Calculated properties

* BH2OC(CF3)(CHC(CF3)(O)) adsorbed on Rh(111): rev-vdW-DF2 (remark: a bond is so stretched that an adsorbate may be little more than its pieces; some starts fell apart, so it may be short-lived) nearest surface Rh distance from adsorbate B 2.09 Å, nearest surface Rh distance from adsorbate H 1.62 Å, nearest surface Rh distance from adsorbate C 2.07 Å, nearest surface Rh distance from adsorbate O 2.17 Å, length of the B–H bond in the adsorbed state 1.36 Å, length of the B–O bond in the adsorbed state 1.42 Å